Calculated properties

A neutral zirconium antisite on the molybdenum site (Zr_Mo) in ZrMoSeTe₃ (space group P3m1, No. 156) (24-atom host supercell, chemical potentials taken from the elemental phases) was studied in SevenNet-0 (machine-learned potential) (remark: doubtful: it includes the strain energy of another functional's geometry), where its defect formation energy equals -1.5 eV.
Within SOGGA, a neutral aluminum antisite on the gallium site (Al_Ga) in BaZnGa₂Al (space group I-4m2, No. 119) (25-atom host supercell, chemical potentials taken from the elemental phases) (remark: doubtful: it includes the strain energy of another functional's geometry) is found to have a defect formation energy of 0.4 eV.
Within HSE06, a neutral Sn-on-Co antisite (9-fold site) in HfCoSn (space group P-62c) (36-atom cell, from the pure elements) (remark: doubtful: it includes the strain energy of another functional's geometry) is found to have a defect formation energy of 3.8 eV.
Within r2SCAN+D3(BJ)-ATM, a neutral O interstitial in Ag6GaAl (space group P4/mmm) (32-atom cell, from the pure elements) (remark: doubtful) is found to have a defect formation energy of -1.6 eV.